Computed values

Crystal & Space group & System & Functional & Remark & Result \\
\hline
Mn6TaPtN2 & P4/mmm & - & LAK & - & net magnetic moment μ 1.79 μB/atom \\
Ba2O3 & I41md & - & MACE-MPA-0 (machine-learned potential) & - & V/N 19.6 Å³ per atom \\
TaWRe & Amm2 & - & r²SCAN & - & ΔH_f -0.19 eV per atom \\
Na2TaNbO6 & P4/mmm & -3% biaxial strain in the (001) plane, other dimensions held & HSE06@PBE & - & calculated lowest direct band-gap energy E_dir 3.998 eV \\
Si4C3Ge & R3m & - & WC & doubtful: it includes the strain energy of another functional's geometry & ΔH_f 0.04 eV per atom \\
MoIrSi & F-43m & - & LDA & - & average DOS within approximately ±0.2 eV of the Fermi level 0.745 states/eV per atom; ⟨v_F⟩ 3.743 10⁵ m/s \\
MgZnO2 & P3m1 & - & PBEsol & - & density ρ 4.260 g/cm3; nearest-neighbor distance averaged over all atoms 1.973 Å; unit-cell edge length a 3.267 Å; c lattice constant 5.131 Å; mean Mg-site bond distance (CN = 4) 1.971 Å \\
CdNbSb2 & P3m1 & - & PBE & - & ΔH_f 0.31 eV per atom \\